Calculated properties

* a Ga dangling bond (backed by three N) near the interface of SiO2 on GaN(1-100), 0.6 Å into the GaN from interface 1: r2SCAN meta-GGA (remark: one site in one model; the same calculation in HSE06 failed its lab check on Si and SiC) transition level above valence band of GaN (+1/0) 2.17 eV
* N vacancy with added F near the interface of pseudomorphic Al0.25Ga0.75N on GaN(0001), 1.6 Å into the GaN from interface 1, the Ga face, (0001), of GaN against Al0.25Ga0.75N: HSE06 hybrid DFT (remark: one site in one model; this method missed its lab check) transition level above valence band of GaN (+2/0) 2.68 eV
* a Ga vacancy near the interface of Al2O3 on GaN(0001), 6.1 Å into the GaN from interface 1, the Ga face, (0001), of GaN against Al2O3, at a site bonded to 4 N: HSE06 hybrid DFT (remark: one site in one model; the defect moves or rebonds away from this site; not converged with the cell's size; this method missed its lab check) transition level above valence band of GaN (+4/+3) 0.27 eV, transition level below conduction band of GaN (+4/+3) 2.94 eV, transition level above valence band of amorphous Al2O3 (+4/+3) 0.64 eV, transition level below conduction band of amorphous Al2O3 (+4/+3) 4.80 eV, transition level above valence band of GaN (+3/+2) 1.00 eV, transition level below conduction band of GaN (+3/+2) 2.21 eV
* an N vacancy near the interface of Si3N4 on the polar faces of GaN, 5.5 Å into the amorphous Si3N4 from interface 1, the Ga face, (0001), of GaN against Si3N4, at a site bonded to 3 Si: HISS (remark: one site in one model; a metastable level in HSE06; the defect moves or rebonds away from this site; the same calculation in HSE06 missed its lab check) transition level above valence band of GaN (+1/0) 3.47 eV